Computed values

An O atom (bonded to 1 In and 2 Ga; 3.29 Å from the defect) at an O vacancy (charge 0; the missing O was bonded to 4 In; nearest metals In at 1.9 Å, In at 2.1 Å, In at 2.2 Å, Ga at 3.3 Å and In at 3.6 Å) in non-crystalline In-Ga oxide of metal composition In:Ga = 1:2 was studied in HSE06 on r2SCAN geometries (remark: such values missed their lab check; a learned potential made the glass), where its quadrupole coupling C_Q of ¹⁷O equals 5.27 MHz. trigonal SiO2 (P3121) (α-quartz structure, in hydrostatic tension) was studied in HSE06 on r2SCAN geometries (remark: not checked against measurements; the structure may change to another form before the highest stress), where its ideal hydrostatic tensile strength (estimated at r2SCAN's peak strain) equals 31.9 GPa. Within r2SCAN+rVV10//rev-vdW-DF2, CCHCHCCCH2CH2CO* dissociation into CCH2CH2CO* and CCHCHC* on Ru(0001) (remark: not checked against measurements) is found to have a reaction energy (each species adsorbed separately) of -0.73 eV. Y-doped wurtzite Al0.75Sc0.25N with Y on 8.33% of cation sites ((0001) film at 0% biaxial strain, one quasi-random Al32Sc12Y4N48 cell, uniform polarization reversal through the layered hexagonal structure) was studied in LDA, where its spontaneous polarization (half the charge switched along c) equals 107.7 μC/cm². Titanium substituting for gallium in CuAu-I ordered InGaAs2 (an ordered alloy, in its lowest form at each charge) was studied in r²SCAN (remark: not checked against measurements), where its lowest principal value of the elastic dipole (positive if it expands the crystal) (charge +1, Fermi level at the valence band top) equals -0.6 eV, its middle principal value of the elastic dipole (positive if it expands the crystal) (charge +1, Fermi level at the valence band top) equals 3.2 eV and its highest principal value of the elastic dipole (positive if it expands the crystal) (charge +1, Fermi level at the valence band top) equals 3.2 eV. Copper substituting for arsenic in monoclinic As2Te3 (on the 4i site with 6 Te neighbours at a mean 2.87 Å) was studied in r2SCAN+rVV10 (remark: this charge state isn't settled), where its distance from the Cu atom to its nearest neighbour, Te (charge +2) equals 2.53 Å, its displacement of the Cu atom from the lattice site (charge +2) equals 0.19 Å, its distance from the Cu atom to its nearest neighbour, Te (charge -2) equals 2.49 Å and its displacement of the Cu atom from the lattice site (charge -2) equals 0.70 Å. an isolated neutral Zn–Y atom pair (lowest electronic state found, spin-unrestricted) was studied in scalar-relativistic MP2 (remark: unlike r2SCAN's), where its net number of unpaired spins (0.6 Å apart) equals 3, its net number of unpaired spins (1.1 Å apart) equals 1, its net number of unpaired spins (1.2 Å apart) equals 1, its net number of unpaired spins (1.3 Å apart) equals 1, its net number of unpaired spins (1.4 Å apart) equals 1 and its net number of unpaired spins (1.5 Å apart) equals 1. The reaction MoO2Cl2 → MoO2Cl* + Cl* at a full inhibitor layer of C6H6 (bound by C6H6 → C6H5* + ½ H2; 2.6 per nm²) on bare (110) face of molybdenum (1.54 nm² cell, gas at 10 Pa) was studied in transition-state theory on r2SCAN+rVV10 (remark: not checked against measurements; from a constrained structure, not a true saddle; the inhibitors move aside, over an unknown barrier; the rate leaves out the wait in a deeper state, so may be far too fast; the top may be a constrained point on the way into the layer; with estimated vibrations), where its log10 of the net rate per site in s⁻¹, ignoring competing reactions (250 °C) equals 4.2, its log10 of the net rate per site in s⁻¹, ignoring competing reactions (400 °C) equals 4.1 and its log10 of the net rate per site in s⁻¹, ignoring competing reactions (550 °C) equals 3.6. Within PBEsol (partly with r2SCAN force constants) + T-matrix, chlorine substituting for arsenic in zincblende AlAs (charge +2) (remark: not checked against measurements; the defect's scattering is probably a little low; a weak resonance can come from the cell's size; rough, as an atom is too loosely held to be harmonic) is found to have a resonant phonon-scattering frequency of 0.52 THz. Within B2GP-PLYP-D3(BJ)//ωB97X-D3(BJ), the gas-phase ion-pair formation e⁻ + Ni(CO)2(PH3) → Ni(CO)2⁻ + PH3⁺ + e⁻ (remark: not checked against measurements; the double hybrid and the other functionals disagree; spin-contaminated) is found to have a thermochemical threshold energy at 0 K of 12.45 eV. ZrO2 (polar orthorhombic Pca2₁) doped with Sm on 6.25% of the cation sublattice and charge-balanced by vacancies on 1.56% of O sites (stress-free, one quasi-random Zr30Sm2O63 cell, uniform polarization reversal through the tetragonal structure) was studied in LDA (remark: the same calculation in r2SCAN+rVV10 missed its lab check; real films switch at far lower fields), where its intrinsic coercive field from the path's steepest slope (forward) equals 8.2 MV/cm and its intrinsic coercive field from the path's steepest slope (backward) equals 7.4 MV/cm. The reaction H2S(g) → SH* + H* (dissociative adsorption; SH goes to the In atom and H to the P atom) at two top atoms that surface each other across a trough (bare In and bare P) on clean (110) InP (1.47 nm² cell) was studied in transition-state theory on HSE06-D3(BJ)//r2SCAN+rVV10 (remark: r2SCAN+rVV10 missed its lab check on barriers), where its log10 of the rate constant of crossing the barrier in s⁻¹ (from the adsorbed state, 400 °C) equals 11.4, its log10 of the rate constant of crossing the barrier in s⁻¹ (from the adsorbed state, 550 °C) equals 11.6 and its log10 of the rate constant of crossing the barrier in s⁻¹ (from the adsorbed state, 700 °C) equals 11.8. An In atom (bonded to 4 O at 2.00 to 2.22 Å) in amorphous InGaZnO4 (defect-free, quenched sample 8) was studied in HSE06 on r2SCAN geometries (remark: such values missed their lab check, which had only other elements; a learned potential made the glass), where its quadrupole coupling C_Q of ¹¹⁵In equals -360 MHz. Within r²SCAN, wurtzite BeO with Mg on 41.7% of the cation sites (stress-free, one quasi-random Be28Mg20O48 cell) (remark: not checked against measurements) is found to have a longitudinal sound speed along c at open circuit of 9.45 km/s. Within rev-vdW-DF2//r2SCAN+rVV10, the reaction N-H* + MoO2Cl2 → N-MoO2Cl* + HCl (first ligand exchange) on TiN(111), with a full layer of NH in the places of the next N (0.93 nm² cell) (remark: not checked against measurements; other bonds change too) is found to have a reaction energy (from the separated reactants to the adsorbed products, before desorption) of -1.10 eV. An O atom (bonded to 1 In, 1 Ga and 2 Zn at 1.87 to 2.09 Å) in amorphous In-Ga-Zn oxide (In:Ga:Zn = 2:1:1) (defect-free, quenched sample 4) was studied in r²SCAN (remark: such values missed their lab check; a learned potential made the glass), where its quadrupole coupling C_Q of ¹⁷O equals 3.69 MHz and its field-gradient asymmetry η equals 0.26. Within B2GP-PLYP-D3(BJ)//ωB97X-D3(BJ), the gas-phase electron-impact dissociative ionization e + WCl2(OH) → WCl(OH)⁺ + Cl + 2e (remark: not checked against measurements) is found to have a thermochemical threshold energy at 0 K of 11.74 eV. HCHO(ads) → CH2(ads) + O(ads) on the Rh(111) surface was studied in rev-vdW-DF2 (remark: this method missed its lab check), where its activation barrier from the adsorbed reactant equals 1.10 eV and its energy of the transition state relative to the gas-phase reactant equals -0.03 eV. Within DD-r2SCAN, a vacant oxygen site in sinoite (Si2N2O) (in its lowest form at each charge) (remark: not checked against measurements) is found to have a transition level above valence band (0/-1) of 6.74 eV, a pressure coefficient of the transition level's height above the valence band (0/-1) of 24 meV/GPa and a pressure coefficient of the transition level's depth below the conduction band (0/-1) of 39 meV/GPa. tetragonal YRu4Sn6 (I-42m) (r2SCAN structure) was studied in LAK + Boltzmann transport with a constant mean free path (remark: not checked against measurements), where its transverse orbital magnetoresistance Δρ/ρ (averaged over three axes, with field times mean free path at 100 T nm) equals 1.0 %, its transverse orbital magnetoresistance Δρ/ρ (averaged over three axes, with field times mean free path at 1000 T nm) equals 38 %, its longitudinal orbital magnetoresistance Δρ/ρ (averaged over three axes, with field times mean free path at 100 T nm) equals 0.49 % and its longitudinal orbital magnetoresistance Δρ/ρ (averaged over three axes, with field times mean free path at 1000 T nm) equals 19 %. a bilayer of MoSSe (S-Mo-Se from the bottom) in AbA CaC stacking (sites lettered from the bottom, anions in capitals) was studied in r2SCAN+rVV10 (remark: not checked against measurements), where its energy relative to AbA BcB stacking equals 5.86 meV per unit cell, its electrostatic potential step (vacuum above minus below) equals 1441.4 mV and its electron transfer from the lower layer to the upper equals 1.33 ×10¹² cm⁻². Mn on C's site in TiC (Fm-3m) was studied in RPBE on r2SCAN geometries (remark: not checked against measurements), where its solution energy (against bulk Mn and diamond) equals 4.99 eV. The etch step (*N)SiF3 + H(g) → *NH + SiF3(g) (H• breaking the last Si-N back bond, from the N side; once the site has reacted with 2 HF) on a-Si3N4 (4.3 F nm⁻², 4.3 NH nm⁻²) (at a site with one Si that starts bonded to F at 1.57, F at 1.58, F at 1.58 and N at 1.67 Å, whose 1.67 Å bond breaks, 1.16 nm² cell) was studied in rev-vdW-DF2//r2SCAN+rVV10 (remark: not checked against measurements; its edge-sharing tetrahedra may be unusually reactive; one patch of a glass that a learned potential made; one site of one small amorphous model; the surface is metastable, as it has a lower form), where its reaction energy (from the separated reactants to the separated products) equals 0.28 eV, its reaction energy (from the separated reactants to the adsorbed products, before desorption) equals -0.44 eV and its desorption energy of the gaseous product equals 0.72 eV. gallium grain boundary diffusion in fcc gold at the Σ9 (221)[1-10] symmetric tilt GB was studied in GGA-PBEsol (remark: the same calculation in r2SCAN missed its lab check), where its activation energy including any defect formation (along [1-10]) equals 0.67 eV, its activation energy including any defect formation (along [11-4]) equals 0.99 eV, its activation energy in the easiest direction minus the bulk's equals -0.32 eV and its activation energy in the easiest direction minus the bulk's, plus the segregation energy equals -0.66 eV.